Simulation summary

Pt₈Ge in I4/mmm
functional: MACE-MPA-0 (machine-learned potential)
E_f: -0.10 eV atom⁻¹

ordered InTe₀.₇₅S₀.₂₅ in Pm
functional: r²SCAN
remark: doubtful: it relaxed to a cell whose proportions differ from the given one's by over 8%
E_f: -0.46 eV atom⁻¹

Sc₅As₄Se in Immm
functional: MACE-MPA-0 (machine-learned potential)
E_f: -1.46 eV atom⁻¹

BaCuAlSi₂ in I4̄m2
functional: r²SCAN
E_f: -0.32 eV atom⁻¹